DFT results

HISS run on Na2CsNbO4 (sodium cesium niobium oxide) in I-42m, -3% biaxial strain in the (001) plane, other dimensions held (remark: without LO-TO splitting) finished: highest-frequency Γ mode without LO–TO splitting = 870 cm⁻¹
BEEF-vdW run on Cd5SSeTe3 in P1 finished: average electron effective mass = 0.06 m0
SG4 run on intermetallic CaPd7 in Fm-3m finished: formation energy from the elements = -0.2 eV per atom
SevenNet-0+D3(BJ) (machine-learned potential) run on antimonselite (antimony selenide), -3% biaxial strain in the (010) plane, other dimensions held finished: lowest zone-centre optic mode frequency (negative when imaginary) = 22.50 cm⁻¹